## ZrZnBi2 in I4/mmm
r²SCAN+rVV10 results
theoretical energy gap: 0.00 eV

## AuBr in Cmcm, no spin
r²SCAN+rVV10 results
theoretical energy gap: 2.02 eV

## BaSO4 in Cmcm
HSE06 results
theoretical energy gap: 6.79 eV

## TcMn2C in P63/mmc
r2SCAN results
theoretical energy gap: 0.00 eV

## Cu3SF in Pbcm
r²SCAN+rVV10 results
theoretical energy gap: 0.46 eV

## GdZrO4 in P-1
r2SCAN results
theoretical energy gap: 3.55 eV

## Ba2CrMn2P2O2 in I4/mmm
HSE06 results
theoretical energy gap: 1.47 eV

## LiCa2NiN2 in P4_2/mnm
PBEsol results
theoretical energy gap: 0.00 eV

## CaPt3O6 in Cmmm
HSE06 results
theoretical energy gap: 1.11 eV

## LiCa5CoPd3N2 in Pmm2
r2SCAN results
theoretical energy gap: 0.00 eV

## K5AgS2 in I4/mcm
HSE06 results
theoretical energy gap: 1.76 eV

## Mn5CoP5 in Cmc2_1
r²SCAN+rVV10 results
theoretical energy gap: 0.00 eV

## Cu2SnTaTe5 in C2/c
r²SCAN+rVV10 results
theoretical energy gap: 0.00 eV

## Au3TaSe4 in P-43m
HSE06 results
theoretical energy gap: 1.29 eV

## Pd3InAs3 in P21
r²SCAN+rVV10 results
theoretical energy gap: 0.00 eV

## La8Fe4Ti4SiAs3N12 in Pm
r2SCAN results
theoretical energy gap: 0.00 eV

## Ag2TeO2 in P-1
r²SCAN+rVV10 results
theoretical energy gap: 0.00 eV

## Mg4B6O13 in I-43m
HSE06 results
theoretical energy gap: 6.76 eV

## CrN in P6_3/mmc
r2SCAN results
theoretical energy gap: 1.25 eV

## Sr3As4O12Cl2 in P-3
r²SCAN+rVV10 results
theoretical energy gap: 4.23 eV

## Cs5AuSn4 in I-4
HSE06 results
theoretical energy gap: 1.09 eV

## KFe2S3 in Cmcm
HSE06 results
theoretical energy gap: 2.35 eV

## C14H6N6Se in P-1
HSE06 results
theoretical energy gap: 1.13 eV

## Ti3OsIr in I4mm, spin-unpolarized
r2SCAN results
theoretical energy gap: 0.00 eV

## Sr9Sm6Al6Tc4O35 in Immm
r2SCAN results
remark: 4f levels left out
theoretical energy gap: 1.84 eV

## Hf2Sn4Nb2O13 in P1
r²SCANh results
theoretical energy gap: 2.24 eV

## AlVO2(BO3) in Pmma
r²SCAN+U results
theoretical energy gap: 1.09 eV

## ZrMnPd6 in P4/mmm
r2SCAN results
theoretical energy gap: 0.00 eV

## ordered Sn0.5Si0.5 in F-43m, spin-unpolarized
r2SCAN results
theoretical energy gap: 0.77 eV

## Ti7Ge in C2/m
r2SCAN results
theoretical energy gap: 0.00 eV

## PtSb2S4 in P4/ncc
HSE06+D3 results
theoretical energy gap: 1.15 eV

## Fe5GaGe2 in I4/mmm
r2SCAN results
theoretical energy gap: 0.00 eV